Simulation summary

We ran ωB97M-V/SMD//B3LYP-D4 with no outer waters on the aqueous [SeO4]²⁻ ion (singlet tetrahedral complex) and found that its Se–O(oxo) Wiberg bond order is 0.96.